DFT results

Q: What does HSE06-D3(BJ)//r2SCAN+rVV10 give for the reaction [C4H9O3P]H* + Mo(NtBu)2(NMe2)2 → [C4H9O3P]Mo(NtBu)2(NMe2)* + HNMe2 (Mo(NtBu)2(NMe2)2 = bis(tert-butylimido)bis(dimethylamido)molybdenum) at a full inhibitor layer of butylphosphonic acid (bound by BuPO3H2 + OH* → PC4H10O3* + H2O; 5.4 per nm²) on a-Al2O3 (7.2 OH/nm²) (1.11 nm² supercell) (remark: not checked against measurements; crowded by its periodic images; one patch of a glass that a learned potential made; the reference layer relaxed to a lower form; the slab has a lower form)?
A: The activation energy E_a referenced to the adsorbed state is 1.35 eV.

Task: estimate the r2SCAN+rVV10 result for the reaction O-H* + HfCp(NMe2)3 → O-Hf(C5H5)(NMe2)2* + HNMe2 (first ligand exchange) on a-Ta2O5 (4.7 OH/nm²) (1.27 nm² supercell) (remark: this method missed its lab check on barriers; no saddle was found; one patch of a glass that a learned potential made; the barrier from the intact adsorbed state is unknown).
Answer: activation barrier (from the start of the path) 0.00 eV and largest energy rise from any state to any later state along the reaction coordinate, including product desorption 1.00 eV

Q: What does HSE06-D3(BJ)//r2SCAN+rVV10 give for the etch step (*O)3Si(CH3) + HF(g) → (*O)2SiF(CH3) + *OH (HF breaking the Si-O back bond) on α-cristobalite SiO2 cut along the (101) plane and hydroxylated to 4.9 Q³ Si–OH groups per nm² (1.63 nm² surface cell) (remark: r2SCAN+rVV10 missed its lab check on barriers)?
A: The forward barrier from the adsorbed state is 1.64 eV, the transition-state energy minus the sum of the isolated reactant energies is 1.05 eV and the E_a,rev is 0.48 eV.

Q: What does r2SCAN+rVV10 give for the ligand transfer F* + AlCl(CH3)2 → CH3* + AlFCl(CH3), which hands CH3 to a top Zr atom (originally bonded to 5 F and 3 O) on ZrO2(-111) (monoclinic, fluorinated surface, 18.0 F/nm²) (1.33 nm² surface cell) (remark: this method missed its lab check on barriers; a higher saddle may lie on the way; a lower path may exist; the barrier may be largely the molecule's release from another site; the starting site has a lower form; the surface is metastable, as it has a lower form)?
A: The activation energy E_a, referenced to the adsorbed state is 1.28 eV, the relative energy of the transition state, with the separated reactants as zero is -0.17 eV, the energy barrier of the back reaction from the adsorbed products is 1.01 eV and the maximum energy climb along the path through desorption, from any state to a later one is 1.83 eV.

Q: What does optB88-vdW//r2SCAN+rVV10 give for the reaction Ru(cymene)(chd) → Ru(cymene)* + chd (Ru(cymene)(chd) = (1,3-cyclohexadiene)(p-cymene)ruthenium) on Si(100)-(2×1):H with one H per dimer atom (1.18 nm² supercell) (remark: r2SCAN+rVV10 missed its lab check on barriers; a lower path may exist; crowded by its periodic images)?
A: The activation energy E_a referenced to the adsorbed state is 1.37 eV and the transition-state level, with the zero of energy at the separated reactants is 0.35 eV.

Task: estimate the r2SCAN+rVV10 result for the reaction Ru(dmbd)(CO)3 → Ru(dmbd)(CO)2* + CO* (dissociative adsorption; dmbd = 2,3-dimethylbutadiene) on bare Ru(0001) (1.01 nm² cell) (remark: this method missed its lab check on barriers; a lower path may exist).
Answer: E_a (relative to the adsorbed state) 0.11 eV, ΔE‡ measured from the infinitely separated reactants -3.91 eV and E_a,rev 0.07 eV

Q: What does r2SCAN+rVV10 give for the reaction Y-O + H2O → Y-OH + H-O of one molecule with one Y-O bond in amorphous Y2Si2O7 (at one 2.37 Å bond picked as typical, with the attacked Y bonded to 7 O, and the leaving O to 1 Si and 2 Y at angles of 87° and 129° to the bond) (remark: barely checked against measurements; a learned potential made the glass; other bonds change too; probably about 0.2 eV too low, to judge by coupled cluster on molecules; the search is unsure in glasses with a metal; next to no barrier is left with zero-point energy; the attacked bond doesn't fully break)?
A: The activation energy relative to the molecule's lowest-energy state next to the bond is 0.06 eV.

Task: estimate the r2SCAN+rVV10 result for the reaction Mo(CO)5* + H2 → Mo(CO)4(H2)* + CO on Cu2O(100) with 5.6 bridging OH per nm² (a model of copper's native oxide), carrying the product of Mo(CO)6 → Mo(CO)5* + CO (1.43 nm² supercell) (remark: not checked against measurements; a lower path may exist; the ligand could probably leave far faster unaided).
Answer: activation energy E_a referenced to the adsorbed state 1.16 eV and transition-state level, with the zero of energy at the separated reactants 1.07 eV